Relaxed structures from a DFT study of Be on Al's site at the Al core of the perfect 60° dislocation in AlAs (F-43m)

They can include metastable forms and reference structures, such as a clean host or a free molecule. Learned potentials proposed many of the starting structures, and made any amorphous part.

The defect in the dipole's cell (Al287As288Be, charge +1), relaxed in r2SCAN:
576
Lattice="18.933 -19.7561 -0.9002 22.6942 19.7561 0.4501 0 0 16.0645" pbc="T T T"
Al 27.108 0.48 -0.267
As 24.863 -0.427 -0.248
As 23.033 -3.701 -0.013
Al 18.341 -2.87 -0.022
Al 25.344 -2.861 -0.006
As 20.887 -6.988 0.149
Al 23.197 -6.165 0.122
As 16.095 -3.74 0.076
As 30.347 -3.444 0.146
As 20.657 -16.873 0.212
Al 23.028 -16.032 0.205
As 23.2 -13.565 0.231
Al 25.558 -12.767 0.242
As 25.619 -10.277 0.216
Al 20.942 -9.451 0.214
As 27.971 -6.921 0.18
Al 16.273 -6.189 0.221
Al 30.307 -6.002 0.238
Al 16.13 -16.053 0.271
As 16.288 -13.599 0.329
Al 18.592 -12.747 0.265
As 18.636 -10.288 0.265
Al 27.961 -9.44 0.251
Al 14.076 -9.507 0.381
As 14.022 -7.081 0.379
Al 11.634 -3.074 0.409
Al 32.862 -2.78 0.445
As 11.146 -0.69 0.363
As 11.784 -10.308 0.512
Al 9.456 -6.396 0.626
As 40.456 -0.437 0.616
As 7.136 -7.068 0.733
As 33.493 -0.36 0.689
Al 35.927 0.448 0.655
As 9.446 -4.008 0.753
As 36.511 2.858 0.786
Al 5.142 -2.849 0.878
Al 32.193 3.956 0.934
Al 34.49 7.037 0.9
As 32.17 6.352 1.002
As 5.699 -0.424 1.074
Al 1.201 0.45 1.053
Al 8.102 0.369 1.052
As 8.841 2.762 1.135
As 29.982 3.032 1.09
Al 29.842 10.274 1.11
As 11.328 6.017 1.238
Al 27.59 7.068 1.184
As 13.673 9.457 1.243
As 27.543 9.493 1.205
Al 11.348 3.478 1.254
As 25.334 6.183 1.301
Al 13.665 6.939 1.301
As 20.682 9.449 1.33
Al 16.021 10.279 1.31
Al 22.99 10.288 1.3
As 23.042 12.748 1.33
As 16.086 12.767 1.312
Al 25.346 13.604 1.287
As 16.257 2.85 1.436
Al 25.477 3.737 1.364
As 18.416 6.158 1.371
Al 20.727 6.987 1.361
Al 18.446 13.569 1.351
As 18.646 16.035 1.413
As 25.52 16.06 1.368
Al 21.022 16.883 1.417
As 23.231 2.858 1.465
Al 18.572 3.693 1.461
As 14.432 -0.511 1.573
Al 16.689 0.403 1.641
As 21.376 -0.435 1.723
Al 23.646 0.421 1.712
As 28.451 -0.307 1.755
Be 30.158 0.993 1.753
As 19.526 -3.71 2.007
As 26.642 -3.633 2.04
Al 21.809 -2.874 1.967
As 24.411 -6.966 2.145
Al 14.935 -2.913 2.072
Al 28.986 -2.731 2.089
Al 19.543 -16.033 2.228
Al 22.051 -12.736 2.241
As 22.11 -10.267 2.224
Al 24.439 -9.447 2.215
As 17.428 -7.01 2.228
Al 19.711 -6.167 2.15
Al 26.739 -6.119 2.166
As 17.21 -16.905 2.267
As 19.723 -13.573 2.266
As 29.123 -10.321 2.276
Al 17.494 -9.462 2.278
As 31.48 -6.891 2.274
Al 15.191 -12.746 2.351
As 15.208 -10.308 2.382
Al 12.878 -6.323 2.408
Al 33.86 -6.134 2.413
As 12.772 -3.905 2.382
Al 10.63 -9.552 2.543
As 34.016 -3.649 2.461
Al 36.452 -2.869 2.523
As 10.604 -7.148 2.607
As 36.983 -0.439 2.648
Al 39.373 0.424 2.63
Al 32.585 0.769 2.678
Al 6.038 -6.233 2.76
Al 8.407 -3.146 2.784
Al 35.516 3.785 2.814
As 6.099 -3.795 2.866
As 33.206 3.098 2.938
As 35.588 6.211 2.893
Al 31.028 7.097 3.036
As 8.87 -0.733 3.095
As 2.278 -0.409 3.057
Al 4.648 0.457 3.084
As 5.233 2.88 3.114
Al 7.662 3.644 3.137
Al 28.81 3.859 3.1
As 30.995 9.506 3.097
As 7.782 6.13 3.158
As 28.749 6.278 3.165
Al 10.155 6.912 3.225
Al 12.509 10.335 3.233
Al 26.41 10.306 3.226
As 12.663 2.785 3.318
As 14.89 6.145 3.332
Al 24.18 7.005 3.313
As 17.195 9.453 3.326
As 24.125 9.456 3.3
Al 19.527 10.273 3.339
As 26.431 12.745 3.279
Al 21.921 13.579 3.348
As 26.626 2.9 3.371
Al 15.017 3.668 3.41
As 21.895 6.16 3.372
Al 17.225 6.977 3.368
As 19.591 12.74 3.356
As 22.123 16.039 3.415
Al 24.459 16.914 3.394
Al 13.231 0.385 3.491
As 19.778 2.862 3.49
Al 22.061 3.704 3.457
As 17.899 -0.436 3.691
As 24.872 -0.424 3.746
Al 20.172 0.417 3.692
Al 27.115 0.494 3.667
As 11.148 -0.821 3.882
As 23.034 -3.7 4.003
Al 18.345 -2.869 3.994
Al 25.344 -2.859 4.004
Al 23.199 -6.164 4.138
As 16.101 -3.744 4.092
As 20.657 -16.873 4.228
Al 23.029 -16.032 4.226
As 23.2 -13.565 4.249
As 25.619 -10.276 4.233
Al 20.943 -9.451 4.231
As 20.889 -6.987 4.166
As 27.972 -6.919 4.196
Al 16.273 -6.194 4.237
As 30.349 -3.437 4.166
Al 16.129 -16.053 4.286
As 16.288 -13.598 4.346
Al 25.559 -12.767 4.261
Al 18.592 -12.747 4.281
As 18.636 -10.287 4.282
Al 27.961 -9.438 4.267
Al 30.308 -5.997 4.256
Al 14.075 -9.5 4.407
As 14.018 -7.072 4.414
Al 11.608 -3.168 4.404
As 11.784 -10.305 4.533
Al 32.863 -2.757 4.455
Al 9.448 -6.411 4.638
As 40.459 -0.437 4.625
Al 35.9 0.451 4.65
As 7.128 -7.074 4.747
As 33.447 -0.323 4.675
As 9.407 -4.022 4.762
As 36.511 2.856 4.803
Al 5.153 -2.848 4.905
Al 34.489 7.039 4.924
Al 32.176 3.954 4.992
As 32.17 6.352 5.029
As 5.722 -0.422 5.093
Al 1.203 0.449 5.071
Al 8.128 0.387 5.117
As 8.851 2.776 5.149
As 29.927 3.109 5.11
Al 29.839 10.269 5.125
Al 27.588 7.065 5.186
As 27.54 9.49 5.215
Al 11.361 3.501 5.301
As 11.33 6.031 5.258
As 25.332 6.181 5.315
Al 13.67 6.945 5.322
As 20.684 9.449 5.347
As 13.675 9.461 5.261
Al 16.023 10.282 5.326
Al 22.991 10.289 5.316
As 23.045 12.749 5.347
As 16.087 12.769 5.325
Al 25.349 13.606 5.305
Al 25.473 3.735 5.375
As 18.417 6.158 5.387
Al 20.728 6.987 5.377
Al 18.448 13.57 5.366
As 18.647 16.036 5.424
As 25.527 16.063 5.388
Al 21.024 16.883 5.432
As 16.259 2.852 5.453
As 23.228 2.858 5.477
Al 18.574 3.693 5.476
As 14.408 -0.51 5.566
Al 16.671 0.402 5.648
As 21.378 -0.435 5.734
Al 23.648 0.422 5.711
As 28.27 -0.371 5.758
As 19.525 -3.709 6.024
Al 21.808 -2.874 5.982
As 26.625 -3.654 6.057
Al 14.92 -2.916 6.068
Al 28.969 -2.765 6.112
Al 30.228 0.937 6.108
Al 19.544 -16.034 6.244
As 22.108 -10.271 6.241
Al 24.437 -9.453 6.233
As 17.429 -7.008 6.246
As 24.404 -6.975 6.162
Al 19.711 -6.166 6.166
Al 26.732 -6.134 6.183
As 17.212 -16.904 6.28
As 19.723 -13.574 6.282
Al 22.051 -12.739 6.258
As 29.124 -10.317 6.293
Al 17.495 -9.46 6.295
As 31.483 -6.887 6.291
Al 15.194 -12.744 6.369
As 15.21 -10.306 6.401
Al 12.865 -6.277 6.433
Al 33.862 -6.127 6.425
As 12.74 -3.849 6.425
As 34.023 -3.641 6.465
Al 36.459 -2.866 6.535
Al 10.631 -9.537 6.561
As 10.602 -7.131 6.625
As 36.986 -0.435 6.638
Al 39.375 0.424 6.635
Al 6.048 -6.22 6.779
Al 8.442 -3.107 6.815
Al 32.639 0.708 6.801
Al 35.521 3.788 6.835
As 6.131 -3.781 6.886
As 35.594 6.213 6.912
As 33.231 3.068 6.96
As 9.055 -0.736 7.063
As 2.29 -0.409 7.071
Al 4.669 0.448 7.113
As 5.239 2.876 7.13
Al 28.776 3.916 7.13
Al 31.03 7.111 7.058
As 30.997 9.519 7.115
Al 7.67 3.641 7.162
As 7.785 6.129 7.175
As 28.738 6.322 7.189
Al 10.157 6.916 7.249
Al 26.414 10.31 7.24
As 12.675 2.749 7.325
As 14.891 6.14 7.349
Al 24.181 7.008 7.328
As 17.197 9.452 7.341
As 24.128 9.459 7.316
Al 12.51 10.338 7.251
As 26.44 12.751 7.295
As 26.613 2.904 7.393
Al 15.006 3.659 7.426
As 21.896 6.16 7.388
Al 17.225 6.976 7.384
Al 19.528 10.274 7.356
As 19.593 12.741 7.371
Al 21.923 13.58 7.365
As 22.126 16.04 7.431
Al 24.463 16.915 7.412
Al 13.166 0.294 7.498
As 19.776 2.862 7.506
Al 22.059 3.704 7.473
As 17.887 -0.434 7.702
Al 20.164 0.416 7.702
Al 27.045 0.488 7.714
As 24.821 -0.435 7.771
As 23.026 -3.705 8.021
Al 18.334 -2.868 8.006
Al 25.336 -2.867 8.023
As 16.087 -3.738 8.1
As 20.661 -16.874 8.242
Al 23.033 -16.035 8.241
As 25.621 -10.278 8.25
Al 20.942 -9.452 8.247
As 20.886 -6.989 8.182
As 27.973 -6.919 8.213
Al 23.195 -6.169 8.155
As 30.358 -3.429 8.185
Al 16.136 -16.054 8.304
As 23.202 -13.567 8.265
Al 25.561 -12.77 8.279
Al 18.594 -12.747 8.298
As 18.637 -10.287 8.298
Al 27.963 -9.439 8.286
Al 16.269 -6.186 8.251
Al 30.311 -5.994 8.273
As 16.292 -13.599 8.362
Al 14.071 -9.49 8.42
As 14.011 -7.06 8.425
As 11.14 -0.626 8.373
As 11.783 -10.301 8.549
Al 11.621 -3.011 8.453
Al 32.896 -2.766 8.477
As 40.463 -0.435 8.634
Al 9.457 -6.375 8.658
As 33.587 -0.373 8.738
Al 35.969 0.434 8.679
As 7.139 -7.057 8.766
As 9.447 -3.987 8.786
As 36.525 2.853 8.819
Al 5.162 -2.842 8.919
Al 34.489 7.043 8.939
Al 32.187 3.951 8.992
As 32.171 6.351 9.043
As 5.767 -0.431 9.105
Al 8.217 0.337 9.079
Al 1.21 0.448 9.083
As 29.923 3.126 9.111
Al 29.843 10.285 9.144
As 8.861 2.759 9.162
Al 27.58 7.086 9.214
As 27.542 9.508 9.237
Al 11.361 3.478 9.297
As 11.334 6.019 9.27
As 25.33 6.187 9.334
Al 13.667 6.942 9.336
As 13.676 9.459 9.276
Al 16.023 10.283 9.34
Al 22.993 10.29 9.334
As 16.087 12.771 9.338
Al 25.353 13.605 9.321
Al 25.463 3.741 9.397
As 18.418 6.158 9.404
Al 20.73 6.987 9.394
As 20.685 9.45 9.363
As 23.047 12.75 9.364
Al 18.448 13.572 9.381
As 18.65 16.039 9.438
As 25.535 16.062 9.403
Al 21.027 16.885 9.447
As 16.26 2.852 9.469
As 23.221 2.859 9.497
Al 18.573 3.693 9.495
As 14.428 -0.513 9.591
Al 16.677 0.404 9.674
Al 23.623 0.422 9.74
As 21.358 -0.437 9.754
As 28.266 -0.368 9.766
As 19.517 -3.709 10.037
Al 21.8 -2.875 9.998
Al 30.257 0.919 10.015
As 26.623 -3.654 10.073
Al 14.921 -2.91 10.094
Al 28.967 -2.764 10.124
Al 24.438 -9.453 10.248
As 24.404 -6.975 10.178
Al 19.707 -6.166 10.182
Al 26.731 -6.135 10.199
As 17.221 -16.905 10.297
Al 19.549 -16.033 10.259
As 19.726 -13.573 10.298
Al 22.052 -12.738 10.273
As 22.108 -10.27 10.257
As 29.124 -10.324 10.309
Al 17.493 -9.459 10.31
As 17.424 -7.007 10.259
As 31.482 -6.891 10.307
Al 15.194 -12.743 10.382
As 15.208 -10.304 10.412
Al 12.863 -6.268 10.449
Al 33.864 -6.139 10.445
As 12.742 -3.847 10.437
As 34.032 -3.658 10.492
Al 10.631 -9.532 10.577
As 10.602 -7.127 10.64
Al 36.466 -2.868 10.554
As 37.029 -0.445 10.673
Al 39.398 0.422 10.658
Al 6.048 -6.216 10.797
Al 8.441 -3.101 10.836
Al 32.656 0.694 10.777
Al 35.519 3.783 10.844
As 6.13 -3.78 10.904
As 35.594 6.21 10.924
As 33.228 3.062 10.966
As 9.023 -0.728 11.128
As 2.297 -0.409 11.085
Al 4.687 0.439 11.113
As 5.24 2.87 11.145
Al 28.772 3.914 11.146
Al 31.031 7.11 11.071
As 30.997 9.519 11.13
Al 7.673 3.625 11.169
As 7.788 6.118 11.189
As 28.739 6.321 11.203
As 12.669 2.741 11.336
Al 10.159 6.907 11.259
As 24.129 9.459 11.335
Al 12.509 10.334 11.266
Al 26.414 10.312 11.264
As 26.441 12.752 11.315
As 26.61 2.904 11.408
Al 14.999 3.652 11.439
As 14.889 6.136 11.363
As 21.897 6.161 11.407
Al 17.222 6.974 11.399
Al 24.181 7.008 11.35
As 17.195 9.452 11.356
Al 19.527 10.275 11.371
As 19.592 12.743 11.387
Al 21.922 13.582 11.38
As 22.127 16.043 11.447
Al 24.466 16.916 11.425
Al 13.141 0.283 11.5
As 19.777 2.863 11.526
Al 22.061 3.705 11.497
As 17.89 -0.434 11.729
Al 20.165 0.418 11.731
Al 27.05 0.492 11.732
As 24.825 -0.434 11.786
As 23.024 -3.704 12.035
Al 18.336 -2.869 12.026
Al 25.334 -2.866 12.039
As 16.092 -3.74 12.122
As 20.884 -6.988 12.197
As 27.973 -6.922 12.228
Al 23.194 -6.168 12.17
As 30.358 -3.43 12.196
As 20.66 -16.874 12.26
Al 16.138 -16.054 12.315
Al 23.032 -16.035 12.253
As 23.202 -13.567 12.279
Al 25.561 -12.772 12.289
Al 18.594 -12.746 12.312
As 18.636 -10.287 12.313
As 25.621 -10.28 12.264
Al 20.941 -9.452 12.262
Al 27.963 -9.441 12.299
Al 16.269 -6.187 12.268
Al 30.31 -5.996 12.287
As 16.292 -13.6 12.375
Al 14.072 -9.494 12.433
As 14.014 -7.066 12.436
As 11.123 -0.638 12.403
Al 11.625 -3.017 12.464
Al 32.895 -2.768 12.491
As 11.783 -10.303 12.562
Al 9.457 -6.377 12.675
As 33.585 -0.372 12.736
As 40.463 -0.436 12.664
Al 35.968 0.433 12.688
As 7.138 -7.06 12.782
As 9.449 -3.99 12.805
As 36.527 2.851 12.83
Al 5.159 -2.843 12.936
Al 32.187 3.946 12.999
Al 34.489 7.041 12.95
As 5.751 -0.429 13.133
Al 8.196 0.343 13.132
Al 1.208 0.448 13.097
As 29.922 3.127 13.121
As 32.172 6.347 13.055
As 8.855 2.759 13.186
Al 27.589 7.071 13.238
Al 29.843 10.283 13.158
Al 11.356 3.47 13.307
As 11.332 6.014 13.286
Al 13.665 6.938 13.35
As 13.675 9.456 13.291
As 27.545 9.496 13.256
Al 22.991 10.291 13.35
Al 25.35 13.607 13.338
Al 25.48 3.736 13.426
As 18.415 6.157 13.42
As 25.335 6.182 13.354
Al 20.727 6.987 13.41
As 20.683 9.45 13.379
Al 16.022 10.279 13.358
As 16.087 12.766 13.36
As 23.045 12.751 13.379
Al 18.447 13.57 13.399
As 25.532 16.063 13.42
As 16.255 2.848 13.484
As 23.233 2.859 13.519
Al 18.568 3.691 13.511
As 18.648 16.037 13.461
Al 21.024 16.885 13.464
As 14.412 -0.519 13.615
Al 16.664 0.399 13.692
As 21.378 -0.433 13.776
As 28.261 -0.373 13.784
Al 23.648 0.424 13.767
Al 21.807 -2.874 14.017
Al 30.247 0.918 14.013
As 19.524 -3.708 14.055
As 26.623 -3.656 14.088
Al 14.923 -2.912 14.114
Al 28.967 -2.766 14.136
As 24.403 -6.976 14.192
Al 19.71 -6.165 14.198
Al 26.73 -6.136 14.214
As 17.213 -16.904 14.315
Al 19.545 -16.034 14.275
As 19.723 -13.574 14.314
Al 22.051 -12.739 14.287
As 22.107 -10.271 14.272
As 29.123 -10.323 14.325
Al 17.495 -9.459 14.326
Al 24.436 -9.454 14.262
As 17.427 -7.007 14.276
As 31.482 -6.893 14.322
Al 15.195 -12.747 14.395
As 15.211 -10.309 14.424
As 12.749 -3.866 14.443
Al 12.866 -6.285 14.46
Al 33.862 -6.137 14.463
As 34.023 -3.653 14.514
Al 10.631 -9.54 14.591
Al 36.458 -2.869 14.574
As 10.602 -7.136 14.656
As 36.995 -0.439 14.704
Al 39.381 0.424 14.682
Al 6.047 -6.221 14.812
Al 32.64 0.701 14.756
As 6.129 -3.784 14.921
Al 8.44 -3.11 14.85
Al 35.522 3.785 14.851
As 35.595 6.211 14.937
As 33.235 3.061 14.973
As 2.278 -0.409 15.103
Al 4.651 0.451 15.118
Al 31.031 7.109 15.082
As 30.996 9.516 15.144
As 9.023 -0.737 15.181
As 5.235 2.875 15.161
Al 7.666 3.638 15.182
Al 28.811 3.88 15.196
As 7.784 6.126 15.206
As 28.75 6.294 15.228
Al 10.158 6.908 15.272
As 24.128 9.459 15.349
Al 12.509 10.333 15.28
Al 26.414 10.31 15.278
As 26.439 12.75 15.33
As 12.663 2.74 15.356
As 26.635 2.89 15.434
As 14.887 6.134 15.379
As 21.896 6.161 15.421
Al 17.22 6.972 15.416
Al 24.181 7.008 15.364
As 17.194 9.449 15.374
Al 19.525 10.272 15.388
As 19.589 12.74 15.404
Al 21.919 13.58 15.396
Al 24.456 16.915 15.438
Al 13.162 0.296 15.541
As 19.777 2.863 15.54
Al 15 3.652 15.455
Al 22.061 3.704 15.511
As 22.121 16.04 15.463
As 17.895 -0.436 15.738
Al 20.17 0.418 15.744
